First-principles data

| Crystal | Space group | Case | Method | off-centre displacement of the In atom at charge +2 [Å] |
|---|---|---|---|---|
| ferroelectric lithium tantalate | R3c | In on the Ta site | hybrid DFT (HSE06) | 0.29 |